{"compound": "Bi3SbSe2Te4", "space_group": "Pm", "system": "(010) plane strained biaxially by +2%, remaining dimensions unchanged", "method": "HSE06+D3", "calculated minimum direct band gap [eV]": 0.713}
{"compound": "HfS2", "space_group": "Pca21", "method": "hybrid DFT (HSE06)", "electron effective mass [m₀]": 0.79}
{"compound": "Zr6IrBiSb", "space_group": "P-62m", "method": "DFT (PBEsol)", "enthalpy of formation [eV per atom]": -0.6}
{"compound": "MnRu4Sn3", "space_group": "I4/mmm", "method": "DFT (r2SCAN)", "calculated E_g [eV]": 0.0}